DFT results

According to HSE06 hybrid DFT, Si substituting for Ga (site 2 of 2) in CdGa4O7 (C2/c) (1 in 8) (remark: doubtful: it includes the strain energy of another functional's geometry) has a substitution energy E_sub of -1.08 eV.
According to PET-MAD-S 1.6 (machine-learned potential), the point defect Hf(Sc) (site 1 of 3) in MgSc3Pt2 (Pmc2_1) (1 in 12) has a substitution energy E_sub of 0.38 eV.